{"compound": "(110)-oriented AgInSn surface", "space_group": "F-43m", "system": "film thickness 11.7 Å", "method": "r2SCAN", "surface energy [J/m²]": 0.58}
{"compound": "(110)-oriented Mg₃ScNi₄ surface", "space_group": "P4/mmm", "system": "film thickness 10.9 Å", "method": "BLYP", "remark": "doubtful: it includes the strain energy of another functional's geometry", "surface energy [J/m²]": 1.11}
{"compound": "SrTiSn3", "space_group": "P63/mmc", "system": "(11-20) surface, 6.9 Å film", "method": "PBEsol", "surface energy [J/m²]": 1.03}
{"compound": "(010)-oriented Ba₃Ag₄Sn₂ surface", "space_group": "C2/m", "system": "film thickness 4.8 Å", "method": "HSE06", "remark": "doubtful: it includes the strain energy of another functional's geometry", "surface energy [J/m²]": 0.56}
{"compound": "(11-20)-oriented CaCuAs surface", "space_group": "P-6m2", "system": "film thickness 10.2 Å", "method": "HSE06", "remark": "doubtful: it includes the strain energy of another functional's geometry", "surface energy [J/m²]": 1.00}
{"compound": "(001)-oriented In₂SnO₅ surface", "space_group": "Cmcm", "system": "film thickness 15.7 Å", "method": "r2SCAN+rVV10", "surface energy [J/m²]": 1.38}
{"compound": "magnesium sulfide (MgS)", "space_group": "P6₃mc", "system": "(10-10) face, film thickness 10.4 Å", "method": "PET-OMat-S (machine-learned potential)", "surface energy [J/m²]": 0.84}
{"compound": "(001)-oriented LaIr₄B₄ surface", "space_group": "P4₂/n", "system": "film thickness 5.9 Å", "method": "r2SCAN+SOC", "remark": "doubtful: it includes the strain energy of another functional's geometry", "surface energy [J/m²]": 2.13}